DFT results

We ran r2SCAN on Zr3RhPd2Al3 (P-62m) and found that its average Bader volume of Zr is 14.5 Å3, its average Bader volume of Rh is 29.9 Å3, its average Bader volume of Pd is 26.8 Å3 and its average Bader volume of Al is 10.4 Å3. We ran r2SCAN on rubidium lithium tantalum oxide (RbLi6TaO6) (R-3m) and found that its average Bader volume of Rb is 21.3 Å3, its average Bader volume of Li is 2.9 Å3, its average Bader volume of Ta is 9.1 Å3 and its average Bader volume of O is 15.7 Å3. When Ba2Pt intermetallic (Fm-3m) is calculated with r2SCAN, the average Bader volume of Ba is 32.7 Å3 and the average Bader volume of Pt is 47.0 Å3. We ran r²SCAN+rVV10 on radium yttrium bromide (RaYBr5) (C2/c) and found that its average Bader volume of Ra is 30.9 Å3, its average Bader volume of Y is 14.9 Å3 and its average Bader volume of Br is 33.9 Å3.